[r2SCAN+D4] Y3Rh (space group Pnma): highest magnetic moment on any atom = 0.05 μ_B, μ_0M = 0.06 T, magnitude of the spin polarisation of the Fermi-level density of states = 6 %, energy advantage of parallel spin alignment over the best alternative arrangement = 7 meV per magnetic atom